Calculated properties

mBEEF gives orthorhombic Fe3CoNi8 (Cmmm) (biaxially strained by +0.5% in the (001) plane) a calculated band gap of 0.00 eV.
HSE06 gives Y4BSeS2 (Cmmm) a calculated band gap of 0.00 eV.